DFT results

| Compound | Space group | Functional | Largest electronic linear electro-optic coefficient r^el [pm/V] |
|---|---|---|---|
| CdB2H8 | P42nm, No. 102 | r²SCAN | 1.10 |